First-principles data

Calculations on rhombohedral Si5P3H [R3m, no. 160] with DFT-HSE06 yield a calculated band gap of 1.5 eV. With r2SCAN+rVV10, we obtain for triclinic Th2CsI5 [P-1, no. 2] a share of the equilibrium shape on its main form of face of 61 % and an elongation of the equilibrium shape of 1.18. Calculations on cubic AgCu3Lu4 [Im-3m, no. 229] with DFT-r2SCAN yield a density of 10.43 g/cm³, an energy above competing phases of 19 meV/atom, a cohesive energy of 4.25 eV/atom and a states at Fermi level of 0.51 per eV per atom. With r2SCAN+rVV10, we obtain for trigonal Mo8Hg3Se16 [P-3m1, no. 164] a shear modulus of 23 GPa and a Young's modulus of 58 GPa.